{"compound": "orthorhombic InNiPd4", "space_group": "Cmmm, orthorhombic", "method": "PET-OMat-S (machine-learned potential)", "frequency of the lowest Γ-point optical mode (negative values denote imaginary frequencies) [cm⁻¹]": 112.8}
{"compound": "Ba3Ca2Nb4O15", "space_group": "P3m1", "method": "SevenNet-0+D3(BJ) (machine-learned potential)", "frequency of the lowest Γ-point optical mode (negative values denote imaginary frequencies) [cm⁻¹]": -178.7}
{"compound": "monoclinic C2H6O6", "space_group": "P21/c, monoclinic", "system": "6 GPa", "method": "rVV10", "frequency of the lowest Γ-point optical mode (negative values denote imaginary frequencies) [cm⁻¹]": 60.35}
{"compound": "triclinic C4H8N10O8", "space_group": "P-1, triclinic", "system": "3 GPa", "method": "rVV10", "frequency of the lowest Γ-point optical mode (negative values denote imaginary frequencies) [cm⁻¹]": 61.41}
{"compound": "rhombohedral Cl6MgSn", "space_group": "R-3, rhombohedral", "method": "PBEsol+D3", "frequency of the lowest Γ-point optical mode (negative values denote imaginary frequencies) [cm⁻¹]": 88.70}
{"compound": "cubic GaHf4S8", "space_group": "F-43m, cubic", "method": "HSE06", "frequency of the lowest Γ-point optical mode (negative values denote imaginary frequencies) [cm⁻¹]": 71.72}
{"compound": "UPt4Cu", "space_group": "F-43m", "method": "PET-OMat-S (machine-learned potential)", "frequency of the lowest Γ-point optical mode (negative values denote imaginary frequencies) [cm⁻¹]": -28.85}
{"compound": "TiPd2O6", "space_group": "P-31m", "method": "PBEsol", "frequency of the lowest Γ-point optical mode (negative values denote imaginary frequencies) [cm⁻¹]": 197.0}
{"compound": "cubic AuPt3", "space_group": "Pm-3m, cubic", "method": "r2SCAN", "frequency of the lowest Γ-point optical mode (negative values denote imaginary frequencies) [cm⁻¹]": 110.1}
{"compound": "rhombohedral AlBa2Ni", "space_group": "R3m, rhombohedral", "method": "MACE-MPA-0 (machine-learned potential)", "frequency of the lowest Γ-point optical mode (negative values denote imaginary frequencies) [cm⁻¹]": 48.83}
{"compound": "tetragonal Ir2Mo3", "space_group": "P4/mmm, tetragonal", "method": "PET-OMAD-S (machine-learned potential)", "frequency of the lowest Γ-point optical mode (negative values denote imaginary frequencies) [cm⁻¹]": 38.56}
{"compound": "rock salt lead sulfide", "system": "biaxially strained by +1% in the (110) plane", "method": "PBEsol", "frequency of the lowest Γ-point optical mode (negative values denote imaginary frequencies) [cm⁻¹]": 48.79}
{"compound": "SnPtO4", "space_group": "I41md", "method": "MACE-MPA-0 (machine-learned potential)", "frequency of the lowest Γ-point optical mode (negative values denote imaginary frequencies) [cm⁻¹]": 60.58}
{"compound": "VSn2O6", "space_group": "P42/mnm", "method": "PET-OMat-S (machine-learned potential)", "remark": "not the ground state", "frequency of the lowest Γ-point optical mode (negative values denote imaginary frequencies) [cm⁻¹]": 101.8}
{"compound": "orthorhombic CoFeMn", "space_group": "Pnma, orthorhombic", "method": "PBEsol", "frequency of the lowest Γ-point optical mode (negative values denote imaginary frequencies) [cm⁻¹]": 166.2}
{"compound": "monoclinic PtS4Se2Zr2", "space_group": "Cm, monoclinic", "method": "PET-MAD-S 1.6+D3(BJ) (machine-learned potential)", "frequency of the lowest Γ-point optical mode (negative values denote imaginary frequencies) [cm⁻¹]": 44.91}
{"compound": "orthorhombic As3Mg2P", "space_group": "Cmc21, orthorhombic", "method": "PET-MAD-S 1.6 (machine-learned potential)", "frequency of the lowest Γ-point optical mode (negative values denote imaginary frequencies) [cm⁻¹]": 47.66}
{"compound": "L12 Pd3Ti", "system": "biaxially strained by -2.4% in the (111) plane", "method": "PBEsol", "frequency of the lowest Γ-point optical mode (negative values denote imaginary frequencies) [cm⁻¹]": 142.4}
{"compound": "Fe4CoPdAu2", "space_group": "I4/mmm", "method": "PET-OMat-S (machine-learned potential)", "frequency of the lowest Γ-point optical mode (negative values denote imaginary frequencies) [cm⁻¹]": 59.47}
{"compound": "monoclinic CuNpTe2", "space_group": "P21/c, monoclinic", "method": "PET-OMat-S (machine-learned potential)", "remark": "doubtful: it relaxed to a cell whose proportions differ from the given one's by over 8%", "frequency of the lowest Γ-point optical mode (negative values denote imaginary frequencies) [cm⁻¹]": 35.79}
{"compound": "orthorhombic CoFe4Mn2Ni5", "space_group": "Pmm2, orthorhombic", "method": "PET-OMat-S (machine-learned potential)", "frequency of the lowest Γ-point optical mode (negative values denote imaginary frequencies) [cm⁻¹]": 49.07}
{"compound": "Hg3PdGa2Al3", "space_group": "P-62m", "method": "PBEsol", "frequency of the lowest Γ-point optical mode (negative values denote imaginary frequencies) [cm⁻¹]": 37.45}
{"compound": "trigonal strontium nickel niobate (Sr3NiNb2O9)", "space_group": "P-3m1, trigonal", "method": "MACE-MPA-0 (machine-learned potential)", "frequency of the lowest Γ-point optical mode (negative values denote imaginary frequencies) [cm⁻¹]": -70.97}
{"compound": "monoclinic CaFSe", "space_group": "C2/m, monoclinic", "method": "HSEsol+SOC", "frequency of the lowest Γ-point optical mode (negative values denote imaginary frequencies) [cm⁻¹]": -47.56}